Computed values

compound & system & theory & mean length of the stretching bonds [Å] & Cartesian force constant between the bond's two atoms (along the bond) [eV/Å²] & hydrogen-bond length from H to O [Å] \\
\hline
SiO$_2$(101) (α-cristobalite, 4.9 single silanols/nm²) & band of the O-H stretch of weakly hydrogen-bonded OH bonded to Si (the higher in wavenumber of 2 such; 2 modes per cell) at the reacting site before the step O-H* + SiMe3(NC4H8) → O-SiMe2(NC4H8)* + CH4, computational cell 1.6 nm² in area & r2SCAN+rVV10 & 0.964 & 48.9 & 2.55 \\